{"compound": "LiGaS2", "space_group": "P-3m1", "method": "HSE06", "computed band gap [eV]": 2.3, "measured": "LiGaS2 (Pna21): band gap 4.15 eV"}
{"compound": "tetragonal KSrZrNbO6", "space_group": "P4/nmm", "system": "biaxial ε∥ = +1.5%, (001) plane", "method": "HSE06@PBE", "computed band gap [eV]": 3.0}